| Compound | Symmetry | System | observed | Method | Remark | ΔHf [eV/atom] |
|---|---|---|---|---|---|---|
| Al₄GeO₈ | C2/m, monoclinic | - | - | LAK | doubtful: it includes the strain energy of another functional's geometry | -3.00 |
| TiZrSnS₆ | - | free-standing 2D crystal | - | PET-OMAD-S (machine-learned potential) | - | -1.07 |
| Cs2Sn4Cl5Br5 | Cm | - | - | PET-OMat-S (machine-learned potential) | - | -1.34 |
| YBiGa₂O₆ | R3, rhombohedral | - | - | PBEsol | doubtful: it includes the strain energy of another functional's geometry | -2.28 |
| TaNbCl₈ | C2, monoclinic | - | - | MACE-MPA-0+D3(BJ) (machine-learned potential) | - | -1.50 |
| HfZrS₂TeSe | - | free-standing 2D crystal | - | AM05 | doubtful: it includes the strain energy of another functional's geometry | -1.34 |
| Mg₆SiGe₂ | Immm, orthorhombic | - | - | PBE | doubtful: it includes the strain energy of another functional's geometry | -0.23 |
| delta′-NbN | P6₃/mmc, hexagonal | - | NbN (phase not stated): formation enthalpy -236.4 kJ/mol (298.15 K) | LDA | doubtful: it includes the strain energy of another functional's geometry | -1.55 |
| Sn₄S₆TeSe | R3m, rhombohedral | - | - | PBEsol | - | -0.36 |
| BaSrZrSnO₆ | Pmmm, orthorhombic | - | - | PBEsol | - | -2.88 |
| Mg2GeO4 | I-42d | - | - | r2SCAN | - | -2.50 |
| ZrTiPt₂Si₄ | Pm, monoclinic | - | - | r2SCAN | - | -0.54 |
| TiIrO4 | P21/c | - | - | PW91 | doubtful: it includes the strain energy of another functional's geometry | -1.95 |
| La4AgAuCu2Se8 | P2 | - | - | SevenNet-0 (machine-learned potential) | - | -1.31 |
| ZnSiCS | R3m | - | - | PBE+D4 | doubtful: it includes the strain energy of another functional's geometry | 0.23 |
| Sr3InN3 | P63/m | - | - | r2SCAN | doubtful: it includes the strain energy of another functional's geometry | -0.63 |